Simulation summary

Crystal & Symmetry & Case & Theory & Remark & Result \\
\hline
N2O3Zr8 & C2/m & - & DFT-r2SCAN & - & crystal density 6.93 g cm⁻³; decomposition energy (negative if stable) 56 meV atom⁻¹; atomization energy per atom 6.82 eV/atom; total density of states (TDOS) at E_F 0.30 per eV per atom \\
Tl2BeSnTe4 & I-42m & (110) surface & r2SCAN+rVV10 & may be polar & surface energy γ 0.6 J/m^2 \\